Computed values

1. Ni3Zn (space group I4/mmm), neutral Zn vacancy: r2SCAN change of the net moment by a vacancy 1.08 μB
2. Cu2HgIn2S5 (space group Cm), neutral Cu vacancy: r2SCAN change of the net moment by a vacancy 0.00 μB
3. orthorhombic AlFe2Pt3 (space group Cmmm), neutral iron vacancy: r2SCAN change of the net moment by a vacancy 3.6 μB
4. rhombohedral Al2CN2Ti5 (space group R3m), neutral nitrogen vacancy: r2SCAN change of the net moment by a vacancy 0.00 μB
5. orthorhombic CaPd6Sc5 (space group Cmmm), neutral scandium vacancy: r2SCAN change of the net moment by a vacancy 0.00 μB
6. BeGeN2 (space group Pca21), neutral Be vacancy: r2SCAN change of the net moment by a vacancy 2 μB
7. Ga2TeSe2 (space group I41md), neutral Se vacancy: r2SCAN+rVV10 change of the net moment by a vacancy 0.00 μB
8. hexagonal BaO9Si4 (space group P-6c2), neutral silicon vacancy: r2SCAN change of the net moment by a vacancy 0.00 μB